| Formula | Case | Theory | Remark | Cd-projected weight of the conduction-band edge [%] | Conduction-band-edge spin splitting ΔE_c (minority − majority) [eV] |
|---|---|---|---|---|---|
| γ-InSe (R3m) doped with Cd on 6.25% of the In sites (1.1×10²¹ cm⁻³) | bulk layered crystal, periodic array of neutral dopants, site beside 3 Se and 1 In (in its layer's lower half, along z), at the undoped r2SCAN+rVV10 lattice, site symmetry 3m, no spin-orbit coupling | r²SCAN on r²SCAN+rVV10 geometries | not checked against measurements; another form is close in energy, and other methods may prefer it | 1.0 | 0.006 |